DFT results

Task: estimate the PBE result for Ti3SiO8 (space group P2/m) (-3.6% biaxial strain in the (001) plane, other dimensions held).
Answer: hole eff. mass (directional harmonic avg.) 4.097 m0

Task: estimate the PBE result for Ge2SSe (space group P2_1/m) (uniaxial strain ∥ [100]: -2.4%, transverse dimensions constant).
Answer: hole eff. mass (directional harmonic avg.) 0.380 m0

Q: What does SCAN give for h-boron nitride (uniaxial strain ∥ [11-20]: +1.6%, transverse dimensions constant) (remark: doubtful)?
A: The hole eff. mass (directional harmonic avg.) is 0.985 m0.

Task: estimate the r2SCAN result for Sr4GeBr4 (space group P-43m).
Answer: hole eff. mass (directional harmonic avg.) 0.500 m0

Task: estimate the LDA result for CdAlS2Cl (space group P2/m) (under 1.5 GPa).
Answer: hole eff. mass (directional harmonic avg.) 0.810 m0

Task: estimate the LDA result for RbBe2BO3F2 (space group R32) (ε_[0001] = -1%, uniaxial).
Answer: hole eff. mass (directional harmonic avg.) 2.538 m0

Q: What does optB88-vdW give for ZrHfSiO6 (space group P2) (under 0.5 GPa) (remark: doubtful)?
A: The hole eff. mass (directional harmonic avg.) is 2.362 m0.

Task: estimate the r2SCAN result for calcite-type indium(III) borate (space group R-3c) (under biaxial strain of -1.5% in the (10-10) plane).
Answer: hole eff. mass (directional harmonic avg.) 1.474 m0, strain energy per atom 4.301 meV atom⁻¹ and mean in-plane stress σ∥ (positive = tensile) -4.243 GPa

Q: What does PBE give for PbTi2SnO6 (space group R32)?
A: The hole eff. mass (directional harmonic avg.) is 0.496 m0.

Q: What does PBE give for HfTiO4 (hafnium titanate) (space group Pc) (+1% (001) biaxial strain, out-of-plane dimension fixed) (remark: doubtful)?
A: The hole eff. mass (directional harmonic avg.) is 2.759 m0.

Q: What does PBE give for InOH (space group Fddd)?
A: The hole eff. mass (directional harmonic avg.) is 0.667 m0.

Task: estimate the r2SCAN result for WMoO6 (space group P4mm) (remark: doubtful).
Answer: hole eff. mass (directional harmonic avg.) 1.629 m0

Task: estimate the r2SCAN result for La2LuAlO6 (space group C2/m) (ε_[001] = +1.6%, uniaxial).
Answer: hole eff. mass (directional harmonic avg.) 1.346 m0, strain energy per atom 2.597 meV atom⁻¹ and uniaxial stress σ (positive in tension) 4.267 GPa

Q: What does WC give for InAlO3 (space group C2/m) (remark: doubtful)?
A: The hole eff. mass (directional harmonic avg.) is 4.307 m0.

Q: What does RPBE give for YIn2Al2N5 (space group Cm) (ε_[010] = -2%, uniaxial)?
A: The hole eff. mass (directional harmonic avg.) is 1.259 m0.

Task: estimate the PBE result for Ag2PbSnSe4 (space group I-4) (+3.38% shear strain between [110] and [001]) (remark: doubtful).
Answer: hole eff. mass (directional harmonic avg.) 0.743 m0